Relaxed structures from a DFT study of an O vacancy near the interface of amorphous La2O3 on amorphous HfO2

They can include metastable forms and reference structures, such as a clean host or a free molecule. Learned potentials proposed many of the starting structures, and made any amorphous part.

A periodic cell (Hf40La36O133, charge +1, net moment 1 μB), relaxed in HSE06:
209
Lattice="11 0 0 0 11 0 0 0 24.8596" pbc="T T T"
La 2.034 9.138 0.132
O 8.32 2.096 0.349
O 4.388 6.122 0.288
La 1.291 4.562 0.42
Hf 9.685 7.08 0.402
O 0.575 7.431 0.89
La 7.614 10.509 0.899
O 0.746 10.797 0.881
La 4.382 1.908 1.102
O 0.31 2.928 1.506
La 7.614 4.334 1.473
O 8.861 8.487 1.477
O 5.913 8.575 1.584
O 9.524 5.602 1.764
O 2.928 8.481 2.084
O 6.031 0.584 2.243
O 3.583 3.787 2.312
La 3.999 5.966 2.829
La 0.746 0.78 2.976
O 6.351 5.684 3.019
O 3.263 0.816 3.124
La 4.566 9.761 3.23
La 0.762 7.962 3.322
O 9.486 0.166 3.431
La 7.679 7.681 3.442
O 8.15 3.472 3.551
La 10.596 4.259 3.719
O 1.551 5.88 3.767
La 7.553 1.243 4.005
O 0.966 2.565 4.544
La 3.434 2.757 4.52
O 9.718 7.849 4.494
O 6.563 9.364 4.5
O 1.084 9.996 4.468
O 4.244 4.925 4.998
O 3.837 8.253 5.045
O 5.75 2.272 5.248
La 6.554 4.525 5.264
La 9.856 10.08 5.666
O 7.29 6.663 5.806
O 10.045 4.386 5.876
O 8.395 0.863 6.177
La 2.656 10.492 6.209
La 2.562 6.418 6.299
La 5.646 8.259 6.549
O 0.641 7.614 6.601
O 2.82 1.982 6.749
La 9.565 6.569 6.653
La 0.481 2.649 6.919
O 5.083 10.504 7.131
O 0.558 10.919 7.138
La 6.536 1.276 7.412
O 1.666 4.568 7.648
O 9.128 8.825 7.654
O 4.286 5.934 7.842
O 3.008 8.854 7.846
O 6.408 3.615 7.884
La 3.9 3.572 8.223
La 0.62 8.954 8.518
O 9.525 5.856 8.95
O 5.865 8.176 9.097
O 0.292 2.494 9.343
La 4.323 10.09 9.383
O 4.468 1.48 9.539
O 7.353 0.279 9.577
La 7.588 4.795 9.569
La 7.995 9.023 9.645
La 0.612 5.044 9.841
La 3.991 6.736 9.939
O 1.696 7.148 9.958
O 2.047 10.441 10.017
La 9.619 1.004 10.284
O 2.832 4.119 10.311
O 10.198 9.633 10.402
La 2.059 1.574 10.611
O 8.501 3.059 10.62
O 5.777 4.187 11.17
La 6.173 1.892 11.309
O 3.877 8.663 11.506
La 1.339 8.838 11.715
O 8.015 5.682 11.923
O 0.018 1.535 12.149
O 7.513 9.36 12.163
O 3.731 1.785 12.307
O 4.434 6.03 12.3
O 0.845 4.636 12.433
O 10.803 7.118 12.359
O 8.417 1.098 12.45
La 3.167 4.057 12.663
La 9.406 3.389 12.87
Hf 6.313 5.192 12.898
La 8.697 7.59 13.046
O 1.855 10.662 13.196
Hf 4.261 7.835 13.307
O 7.08 3.299 13.378
O 2.283 7.413 13.504
O 5.89 0.807 13.569
O 6.251 7.23 13.633
Hf 7.662 10.709 13.586
Hf 0.765 6.165 13.807
Hf 0.227 0.591 13.92
Hf 3.577 0.611 13.966
O 9.748 10.028 14.047
O 4.294 9.68 14.284
O 1.744 1.984 14.398
O 5.143 4.491 14.508
O 10.196 2.149 14.816
O 7.867 5.802 14.828
O 10.626 4.732 14.915
O 2.281 4.87 14.883
Hf 6.279 2.407 15.002
O 10.423 7.349 15.031
O 4.238 2.115 15.117
O 7.537 9.2 15.228
O 4.457 7.359 15.425
O 7.678 0.822 15.517
Hf 0.995 3.322 15.642
Hf 6.543 7.161 15.727
O 2.807 0.012 15.969
Hf 9.707 9.06 15.968
O 7.987 3.272 16.114
Hf 3.973 4.71 16.142
O 0.022 10.984 16.092
Hf 9.382 5.768 16.225
Hf 4.072 9.268 16.292
O 5.295 0.187 16.48
Hf 9.303 1.548 16.643
O 8.466 7.495 16.673
O 2.699 3.278 16.852
O 5.394 3.093 16.96
O 2.328 8.519 17.025
Hf 6.929 10.304 17.042
Hf 3.826 1.529 17.213
O 5.81 5.624 17.162
O 5.83 8.565 17.173
O 10.817 2.812 17.287
O 8.926 10.509 17.429
O 0.038 6 17.485
O 3.142 6.045 17.498
Hf 1.471 10.368 17.481
O 10.93 8.839 17.622
Hf 7.12 3.763 17.889
O 8.715 5.044 18.076
O 1.932 1.243 18.201
O 8.049 1.897 18.249
O 3.601 10.313 18.232
Hf 1.449 7.126 18.257
Hf 4.638 6.242 18.858
O 6.305 10.335 18.979
O 1.133 4.427 19.131
O 8.509 8.398 19.112
O 4.662 1.682 19.176
Hf 0.65 2.399 19.212
O 10.235 0.919 19.44
Hf 10.248 5.302 19.435
Hf 9.857 9.771 19.354
O 1.008 9.976 19.492
O 4.392 4.527 19.744
O 7.045 3.409 19.867
O 0.082 7.115 19.876
Hf 4.539 10.772 19.94
O 2.731 6.663 19.952
Hf 6.794 8.567 20.004
O 4.929 7.733 20.168
O 9.94 3.378 20.255
Hf 8.457 1.764 20.376
Hf 5.308 2.839 20.784
Hf 2.445 4.67 20.788
O 8.427 10.632 20.755
O 1.794 2.606 20.876
O 3.216 9.582 21.115
O 0.583 5.184 21.431
O 9.176 5.715 21.357
O 10.35 9.132 21.373
O 5.779 9.88 21.385
Hf 1.274 9.89 21.453
O 6.74 1.645 21.632
O 4.168 1.026 21.666
O 7.551 7.8 21.673
Hf 3.714 7.633 21.859
O 3.783 3.509 22
Hf 10.84 7.052 22.049
O 6.204 4.219 22.317
O 9.128 2.195 22.372
Hf 10.149 4.021 22.414
O 3.02 5.819 22.47
O 1.577 8.125 22.488
Hf 8.473 9.487 22.515
O 1.165 0.422 22.631
Hf 7.436 5.917 22.569
Hf 2.551 1.978 22.806
O 5.426 6.619 22.757
Hf 5.037 10.66 23.1
O 0.696 3.079 23.411
O 9.535 7.921 23.372
Hf 7.289 2.52 23.514
O 8.457 4.354 23.551
Hf 4.555 4.742 23.601
O 4.144 8.776 23.642
O 10.742 5.697 23.731
O 6.714 9.352 23.826
O 9.077 10.664 23.912
O 3.419 0.538 24.135
O 6.106 0.925 24.181
O 3.127 3.349 24.347
La 10.517 1.329 24.538
O 7.406 6.552 24.534
Hf 5.692 7.687 24.692
O 5.878 3.584 24.767

A periodic cell (Hf40La36O133, charge +1, net moment 1 μB), relaxed in HSE06:
209
Lattice="11 0 0 0 11 0 0 0 24.8596" pbc="T T T"
La 2.042 9.158 0.121
O 8.361 2.205 0.345
La 1.237 4.655 0.321
O 4.477 6.177 0.304
Hf 9.699 7.108 0.377
O 0.617 7.396 0.869
La 7.652 10.545 0.927
O 0.779 10.831 0.872
La 4.425 1.951 1.101
O 0.358 2.993 1.49
La 7.623 4.361 1.501
O 8.898 8.51 1.481
O 5.965 8.619 1.573
O 9.552 5.612 1.734
O 2.94 8.527 2.076
O 6.063 0.614 2.263
O 3.76 3.783 2.369
La 4.043 5.98 2.838
La 0.784 0.782 2.973
O 3.287 0.823 3.142
O 6.389 5.726 3.051
La 4.596 9.781 3.221
La 0.798 7.96 3.312
O 9.508 0.184 3.426
La 7.716 7.706 3.444
O 8.163 3.491 3.562
La 10.647 4.269 3.692
O 1.59 5.88 3.75
La 7.583 1.264 4.026
O 1.002 2.572 4.534
La 3.477 2.761 4.532
O 9.754 7.848 4.492
O 6.596 9.382 4.513
O 1.099 9.998 4.466
O 4.272 4.943 5.024
O 3.87 8.251 5.028
O 5.78 2.275 5.279
La 6.575 4.538 5.278
La 9.88 10.075 5.665
O 7.32 6.671 5.821
O 10.084 4.383 5.86
O 8.434 0.866 6.197
La 2.675 10.487 6.206
La 2.6 6.412 6.319
La 5.673 8.267 6.536
La 9.593 6.551 6.65
O 0.667 7.597 6.598
O 2.834 1.96 6.757
La 0.495 2.648 6.907
O 5.099 10.496 7.135
O 0.58 10.895 7.142
La 6.561 1.261 7.423
O 1.683 4.549 7.654
O 9.154 8.812 7.664
O 3.035 8.822 7.833
O 6.428 3.59 7.905
O 4.304 5.893 7.871
La 3.913 3.538 8.236
La 0.643 8.931 8.51
O 9.536 5.823 8.945
O 5.881 8.156 9.104
O 0.292 2.463 9.343
La 4.342 10.06 9.382
O 4.492 1.445 9.542
O 7.367 0.23 9.587
La 7.602 4.761 9.576
La 8.017 8.971 9.654
La 0.622 5.018 9.847
La 4.015 6.71 9.949
O 1.72 7.112 9.951
O 2.066 10.402 10.012
La 9.628 0.959 10.262
O 2.827 4.051 10.321
O 10.213 9.604 10.406
La 2.054 1.531 10.613
O 8.504 3.009 10.626
O 5.771 4.14 11.174
La 6.176 1.84 11.311
O 3.885 8.627 11.53
La 1.337 8.797 11.705
O 7.993 5.668 11.904
O 0.002 1.458 12.166
O 7.514 9.334 12.204
O 3.729 1.697 12.306
O 4.418 5.982 12.31
O 10.797 7.072 12.326
O 0.843 4.591 12.433
O 8.412 1.041 12.453
La 3.163 3.995 12.656
La 9.424 3.304 12.857
Hf 6.308 5.159 12.887
La 8.696 7.551 13.065
O 1.831 10.579 13.216
Hf 4.242 7.787 13.324
O 7.095 3.263 13.377
O 2.257 7.39 13.523
O 5.902 0.759 13.595
Hf 7.698 10.679 13.614
O 6.226 7.2 13.655
Hf 0.732 6.146 13.801
Hf 0.205 0.515 13.955
Hf 3.556 0.526 13.973
O 9.715 9.976 14.108
O 4.275 9.597 14.341
O 1.74 1.904 14.375
O 5.15 4.421 14.482
O 10.181 2.071 14.846
O 7.851 5.823 14.808
O 10.615 4.663 14.865
O 2.265 4.852 14.863
Hf 6.245 2.369 14.974
O 10.35 7.302 15.001
O 4.203 2.059 15.081
O 7.571 9.071 15.335
O 4.439 7.257 15.46
O 7.677 0.83 15.561
Hf 1.002 3.272 15.583
Hf 6.528 7.143 15.761
Hf 9.685 8.939 16.04
O 2.738 10.91 15.969
O 8.036 3.397 16.122
Hf 3.983 4.687 16.109
O 10.972 10.954 16.145
Hf 9.246 5.387 16.199
Hf 3.979 9.176 16.35
O 5.21 0.159 16.463
Hf 9.357 1.478 16.764
O 2.685 3.276 16.796
O 5.341 3.069 16.897
O 8.494 7.257 16.914
Hf 6.86 10.328 17.023
Hf 3.75 1.505 17.199
O 10.753 2.995 17.204
O 5.851 5.595 17.173
O 2.287 8.402 17.216
O 5.781 8.54 17.204
O 3.249 5.967 17.52
O 10.763 6.091 17.514
Hf 1.44 10.339 17.543
O 8.831 10.412 17.454
O 10.834 8.921 17.729
Hf 7.027 3.664 17.901
O 1.837 1.315 18.112
O 8.544 4.956 18.122
O 7.851 1.802 18.176
O 3.546 10.364 18.245
Hf 1.467 6.698 18.348
Hf 4.729 6.254 18.847
O 10.119 1.058 19.006
O 1.462 4.601 19.011
O 6.282 10.352 18.975
Hf 0.652 2.707 19.111
Hf 9.337 6.554 19.05
O 4.643 1.728 19.155
O 8.601 8.393 19.27
Hf 9.894 10.004 19.342
O 0.933 10.275 19.565
O 4.554 4.564 19.758
O 7.093 3.397 19.901
O 0.129 7.155 19.866
Hf 4.507 10.83 19.935
O 2.853 6.679 19.999
Hf 6.787 8.7 20.112
O 5.05 7.725 20.182
Hf 8.475 1.849 20.34
O 10.007 3.276 20.276
O 8.467 10.708 20.739
O 1.795 2.681 20.817
Hf 5.319 2.853 20.809
Hf 2.498 4.712 20.81
O 3.213 9.571 21.027
O 9.162 5.895 21.196
O 10.385 9.199 21.338
O 5.744 9.939 21.385
O 0.732 5.222 21.536
Hf 1.302 9.926 21.469
O 4.154 1.054 21.654
O 6.741 1.659 21.652
O 7.586 7.928 21.749
Hf 3.757 7.668 21.86
O 3.802 3.534 22.012
Hf 10.901 7.044 22.013
Hf 10.188 4.03 22.233
O 6.195 4.261 22.302
O 9.141 2.181 22.366
O 3.104 5.878 22.522
Hf 7.461 5.959 22.512
O 1.621 8.142 22.476
Hf 8.607 9.552 22.554
O 1.195 0.447 22.652
Hf 2.543 2.038 22.798
O 5.484 6.679 22.755
Hf 5.078 10.742 23.128
O 0.693 3.111 23.355
O 8.489 4.393 23.366
O 9.681 8.035 23.385
Hf 7.332 2.576 23.494
Hf 4.587 4.789 23.62
O 4.186 8.84 23.637
O 10.675 5.733 23.684
O 6.763 9.433 23.827
O 9.122 10.732 23.97
O 3.453 0.608 24.124
O 6.143 0.99 24.216
O 3.128 3.416 24.355
O 7.491 6.606 24.482
La 10.542 1.415 24.555
Hf 5.76 7.744 24.666
O 5.923 3.636 24.765

A periodic cell (Hf40La36O133), relaxed in HSE06:
209
Lattice="11 0 0 0 11 0 0 0 24.8596" pbc="T T T"
La 2.022 9.163 0.103
La 1.229 4.678 0.29
O 4.494 6.168 0.305
Hf 9.673 7.114 0.345
O 8.348 2.224 0.351
O 0.601 7.387 0.855
La 7.634 10.542 0.91
O 0.768 10.838 0.876
La 4.43 1.946 1.085
O 0.351 3.02 1.493
La 7.613 4.36 1.487
O 8.89 8.518 1.472
O 5.959 8.596 1.561
O 9.518 5.637 1.74
O 2.92 8.531 2.065
O 6.054 0.604 2.267
O 3.793 3.77 2.382
La 4.046 5.973 2.826
La 0.79 0.779 2.975
O 6.386 5.725 3.059
O 3.282 0.804 3.172
La 4.594 9.766 3.205
La 0.784 7.952 3.28
O 9.52 0.192 3.446
La 7.723 7.696 3.425
O 8.156 3.485 3.557
La 10.645 4.266 3.676
O 1.586 5.877 3.725
La 7.58 1.258 4.022
O 1.008 2.575 4.533
La 3.484 2.757 4.534
O 9.754 7.843 4.491
O 6.604 9.374 4.502
O 1.093 9.983 4.459
O 4.269 4.947 5.027
O 3.881 8.248 5.024
O 5.786 2.276 5.282
La 6.575 4.539 5.269
La 9.88 10.068 5.658
O 7.323 6.666 5.824
O 10.087 4.378 5.853
O 8.427 0.857 6.195
La 2.676 10.488 6.188
La 2.609 6.415 6.324
La 5.687 8.274 6.525
O 0.668 7.581 6.611
La 9.596 6.542 6.652
O 2.837 1.957 6.758
La 0.502 2.652 6.907
O 5.104 10.498 7.13
O 0.583 10.89 7.13
La 6.564 1.263 7.428
O 1.688 4.545 7.656
O 9.153 8.803 7.665
O 3.029 8.832 7.818
O 6.427 3.588 7.915
O 4.3 5.89 7.882
La 3.912 3.531 8.249
La 0.645 8.934 8.508
O 9.549 5.809 8.944
O 5.881 8.159 9.1
O 0.304 2.456 9.348
La 4.338 10.06 9.375
O 4.497 1.438 9.544
O 7.375 0.228 9.585
La 7.609 4.759 9.588
La 8.018 8.974 9.661
La 0.632 5.015 9.862
La 4.025 6.705 9.963
O 1.732 7.114 9.952
O 2.068 10.404 10.012
La 9.632 0.964 10.274
O 2.833 4.041 10.332
O 10.217 9.606 10.399
La 2.054 1.526 10.644
O 8.517 3.014 10.632
O 5.777 4.137 11.182
La 6.179 1.838 11.328
O 3.893 8.623 11.531
La 1.342 8.799 11.709
O 7.986 5.682 11.895
O 0.003 1.458 12.175
O 7.519 9.334 12.203
O 3.748 1.697 12.312
O 4.421 5.976 12.316
O 10.801 7.071 12.319
O 8.405 1.042 12.448
O 0.861 4.595 12.43
La 3.174 3.987 12.685
La 9.43 3.295 12.882
Hf 6.315 5.158 12.899
La 8.699 7.552 13.074
O 1.854 10.593 13.203
Hf 4.247 7.78 13.331
O 7.097 3.259 13.383
O 2.256 7.405 13.521
O 5.905 0.745 13.596
Hf 7.704 10.678 13.622
O 6.23 7.199 13.661
Hf 0.738 6.151 13.802
Hf 0.228 0.516 13.976
Hf 3.589 0.514 13.983
O 9.733 9.98 14.088
O 1.757 1.921 14.375
O 4.292 9.579 14.354
O 5.151 4.424 14.49
O 10.19 2.069 14.846
O 10.625 4.661 14.85
O 7.865 5.816 14.797
O 2.27 4.881 14.869
Hf 6.258 2.374 14.999
O 10.355 7.308 14.993
O 4.221 2.044 15.087
O 7.6 9.066 15.325
O 4.429 7.213 15.456
O 7.681 0.826 15.553
Hf 1.027 3.287 15.591
Hf 6.538 7.126 15.769
Hf 9.704 8.959 16.035
O 2.756 10.906 15.966
O 8.025 3.377 16.12
Hf 4.001 4.746 16.135
O 10.997 10.935 16.119
Hf 9.275 5.399 16.201
Hf 3.97 9.153 16.362
O 5.225 0.165 16.483
Hf 9.341 1.506 16.775
O 2.711 3.302 16.792
O 5.347 3.078 16.905
O 8.489 7.247 16.914
Hf 6.862 10.311 17.036
Hf 3.766 1.513 17.203
O 10.766 3.012 17.193
O 5.861 5.588 17.16
O 2.268 8.396 17.199
O 5.782 8.537 17.165
O 8.839 10.433 17.432
O 10.777 6.105 17.491
Hf 1.449 10.337 17.543
O 3.288 5.994 17.572
O 10.836 8.95 17.729
Hf 7.023 3.703 17.92
O 1.851 1.324 18.092
O 8.604 4.911 18.095
O 7.842 1.82 18.183
O 3.549 10.332 18.248
Hf 1.458 6.671 18.37
O 10.127 1.083 18.947
Hf 4.793 6.254 18.923
O 1.458 4.596 19.017
O 6.313 10.288 18.984
Hf 0.653 2.701 19.106
Hf 9.249 6.553 19.07
O 4.658 1.685 19.155
O 8.604 8.435 19.26
Hf 9.89 10.028 19.328
O 0.932 10.306 19.568
O 4.521 4.54 19.789
O 7.075 3.388 19.91
O 0.086 7.145 19.858
Hf 4.536 10.776 19.937
O 2.821 6.654 20.061
O 4.902 7.858 20.124
Hf 6.778 8.577 20.109
Hf 8.473 1.863 20.339
O 10.012 3.272 20.282
O 1.785 2.661 20.817
Hf 5.297 2.828 20.81
Hf 2.488 4.702 20.831
O 8.537 10.784 20.757
O 3.199 9.615 21.088
O 9.174 5.884 21.206
O 10.377 9.196 21.315
O 5.77 9.922 21.398
O 0.72 5.226 21.546
Hf 1.282 9.945 21.472
O 4.164 1.049 21.651
O 6.746 1.658 21.657
O 7.618 7.951 21.779
Hf 3.706 7.667 21.855
O 3.781 3.517 22.027
Hf 10.881 7.054 21.993
Hf 10.171 4.041 22.233
O 6.157 4.23 22.309
O 9.141 2.193 22.382
Hf 7.421 5.943 22.411
O 1.605 8.149 22.469
Hf 8.613 9.585 22.531
O 3.069 5.864 22.572
O 1.162 0.452 22.671
O 5.448 6.685 22.708
Hf 2.535 2.025 22.804
Hf 5.073 10.722 23.117
O 8.45 4.402 23.331
O 0.688 3.12 23.358
O 9.728 8.098 23.394
Hf 7.318 2.581 23.484
Hf 4.572 4.783 23.618
O 4.173 8.835 23.648
O 10.642 5.737 23.686
O 6.755 9.441 23.832
O 9.101 10.759 23.97
O 3.437 0.601 24.122
O 6.126 0.989 24.215
O 3.12 3.406 24.37
O 7.49 6.617 24.419
La 10.527 1.433 24.558
Hf 5.767 7.738 24.636
O 5.909 3.628 24.777

A periodic cell (Hf40La36O133), relaxed in HSE06:
209
Lattice="11 0 0 0 11 0 0 0 24.8596" pbc="T T T"
La 1.977 9.18 0.13
O 8.26 2.166 0.316
La 1.204 4.69 0.302
O 4.44 6.127 0.39
Hf 9.646 7.107 0.359
O 0.549 7.416 0.882
La 7.586 10.52 0.861
O 0.735 10.871 0.898
La 4.39 1.93 1.12
O 0.295 3.025 1.512
La 7.582 4.331 1.486
O 8.84 8.526 1.451
O 5.913 8.591 1.596
O 9.476 5.639 1.739
O 2.9 8.532 2.083
O 6.033 0.587 2.219
O 3.843 3.74 2.43
La 4.047 5.966 2.884
La 0.78 0.792 2.994
O 6.396 5.711 3.078
O 3.279 0.811 3.176
La 4.571 9.756 3.225
La 0.799 7.944 3.32
La 7.715 7.693 3.428
O 9.53 0.189 3.478
O 8.151 3.447 3.546
La 10.621 4.257 3.68
O 1.589 5.852 3.715
La 7.563 1.217 4.014
O 1.003 2.587 4.549
O 9.751 7.84 4.49
O 6.603 9.387 4.502
O 1.115 9.987 4.475
La 3.488 2.756 4.562
O 3.906 8.177 4.997
O 4.281 4.926 5.074
O 5.791 2.254 5.284
La 6.605 4.517 5.283
La 9.888 10.07 5.669
O 7.328 6.663 5.831
O 10.054 4.376 5.862
O 8.422 0.845 6.192
La 2.675 10.517 6.207
La 2.622 6.421 6.346
La 5.694 8.267 6.526
O 0.674 7.584 6.598
La 9.6 6.547 6.665
O 2.833 1.956 6.785
La 0.496 2.673 6.921
O 5.113 10.497 7.119
O 0.591 10.902 7.141
La 6.572 1.265 7.431
O 1.696 4.561 7.662
O 9.174 8.8 7.663
O 3.046 8.826 7.801
O 6.465 3.608 7.882
O 4.312 5.898 7.904
La 3.933 3.545 8.249
La 0.663 8.932 8.511
O 9.558 5.829 8.977
O 5.897 8.165 9.106
O 0.289 2.479 9.345
La 4.362 10.068 9.365
O 4.532 1.441 9.512
O 7.371 0.221 9.588
La 7.62 4.753 9.58
La 8.043 8.989 9.658
La 0.671 5.032 9.887
La 4.035 6.725 9.97
O 1.753 7.151 9.963
O 2.101 10.415 10.003
La 9.646 0.997 10.288
O 2.843 3.955 10.318
O 10.252 9.649 10.381
La 2.082 1.561 10.607
O 8.462 2.996 10.621
O 5.76 4.152 11.139
La 6.176 1.819 11.318
O 3.941 8.667 11.555
La 1.337 8.882 11.724
O 8.036 5.539 12.005
O 0.016 1.521 12.189
O 7.59 9.255 12.17
O 3.772 1.615 12.3
O 4.383 5.979 12.298
O 10.836 7.125 12.306
O 8.38 1.044 12.418
O 1.021 4.712 12.368
La 3.185 3.899 12.77
La 9.301 3.32 12.95
Hf 6.255 5.104 12.875
La 8.73 7.483 13.072
Hf 4.258 7.771 13.306
O 1.895 10.645 13.26
O 6.969 3.185 13.378
O 2.273 7.538 13.545
O 5.903 0.61 13.605
Hf 7.771 10.629 13.575
O 6.247 7.149 13.655
Hf 0.827 6.182 13.752
Hf 3.677 0.43 13.979
Hf 0.286 0.647 13.996
O 9.801 10.058 14.045
O 1.708 2.103 14.429
O 5.097 4.508 14.476
O 4.368 9.505 14.452
O 10.575 4.721 14.663
O 2.312 4.98 14.828
O 10.159 2.118 14.882
O 7.987 5.875 14.918
O 4.19 2.045 15.016
O 10.407 7.426 14.995
Hf 6.247 2.198 15.056
O 7.67 9.023 15.288
O 7.781 0.675 15.486
O 4.418 7.092 15.474
Hf 0.982 3.481 15.661
Hf 6.591 7.148 15.719
O 7.962 3.079 16.007
Hf 9.751 9.125 16.004
O 2.87 10.896 15.999
Hf 4.012 4.933 16.122
O 0.024 10.989 16.129
Hf 9.619 5.806 16.18
Hf 3.894 8.993 16.411
O 5.476 0.585 16.549
Hf 9.341 1.536 16.753
O 2.729 3.429 16.782
O 5.335 3.226 16.855
O 0.5 5.755 16.927
O 8.721 7.426 17.027
Hf 6.86 10.318 17
Hf 3.766 1.658 17.142
O 6.051 5.664 17.101
O 5.782 8.582 17.08
O 10.789 2.942 17.248
O 2.2 8.346 17.195
O 8.804 10.51 17.478
Hf 1.494 10.368 17.575
Hf 7.139 3.79 17.692
O 10.847 9.045 17.707
O 3.524 6.055 17.815
O 8.78 5.012 17.912
O 1.913 1.338 18.125
O 3.608 10.243 18.241
O 7.967 2.083 18.415
Hf 1.54 6.552 18.422
Hf 5.225 5.979 19.015
O 6.267 10.326 18.954
O 10.213 0.99 19.051
O 4.585 1.786 19.131
O 1.457 4.559 19.102
Hf 0.667 2.678 19.158
Hf 8.877 6.528 19.23
O 8.487 8.502 19.309
Hf 9.933 9.927 19.332
O 6.426 4.264 19.506
O 10.797 7.02 19.642
O 1.011 10.217 19.589
Hf 4.506 10.878 19.916
O 4.135 4.702 20.046
Hf 6.644 8.594 20.086
O 4.853 7.607 20.17
O 10.008 3.252 20.34
Hf 8.645 1.728 20.389
O 2.376 6.78 20.369
Hf 5.183 3.033 20.703
O 8.578 10.75 20.829
O 1.754 2.63 20.892
Hf 2.348 4.693 20.999
O 3.238 9.618 21.185
O 6.838 2.025 21.281
O 9.006 5.843 21.266
O 10.389 9.117 21.293
O 5.748 9.995 21.348
O 0.507 5.207 21.5
Hf 1.294 9.924 21.514
O 4.154 1.078 21.659
O 7.464 7.939 21.765
Hf 10.852 7.043 21.931
Hf 3.575 7.575 21.865
O 3.749 3.493 22.125
Hf 10.092 4.037 22.32
O 6.119 4.269 22.33
O 9.116 2.15 22.456
Hf 7.346 5.976 22.542
Hf 8.553 9.513 22.535
O 1.512 8.178 22.582
O 1.119 0.441 22.691
O 2.912 5.815 22.756
O 5.34 6.634 22.782
Hf 2.52 1.99 22.856
Hf 4.959 10.641 23.082
O 9.592 7.959 23.32
Hf 7.256 2.592 23.43
O 0.649 3.13 23.381
O 8.389 4.4 23.435
Hf 4.518 4.755 23.682
O 10.626 5.726 23.7
O 4.097 8.785 23.695
O 6.677 9.403 23.827
O 6.113 0.975 23.974
O 9.125 10.649 23.972
O 3.393 0.55 24.147
O 3.066 3.355 24.446
O 7.395 6.61 24.503
La 10.469 1.423 24.578
Hf 5.653 7.72 24.696
O 5.863 3.588 24.784
